First-principles data

Formula & Case & Theory & Remark & ΔG of the reactant complex vs. separated reactants (25 °C) [kJ/mol] & Gibbs energy of the first transition state relative to the separated reactants (Si-C breaks and H transfer, 25 °C) [kJ/mol] & Gibbs energy of the first intermediate relative to the separated reactants (with the bond broken and nothing in its place, 25 °C) [kJ/mol] & Gibbs energy of the second reaction intermediate referenced to the infinitely separated reactants (after bond scission, with no group in its place, 25 °C) [kJ/mol] & Gibbs free energy of the third transition state (Si–O bond formation with 2 H transfers) relative to the separated reactants at 25 °C [kJ/mol] & G(product complex) − G(separated reactants) at 25 °C [kJ/mol] \\
\hline
Si(OH)$_3$–CH$_3$ + H$_3$O⁺(aq) (Si–C acid hydrolysis, low-k OSG cluster model) & dissociative route in 1 M etchant with 2 extra explicit solvent waters & ωB97M-V/C-PCM//B3LYP-D4 & this method missed its lab check; probably too high, as the hydronium must stay beside the bond & 21.0 & 158.8 & 112.3 & 130.5 & 130.7 & -54.9 \\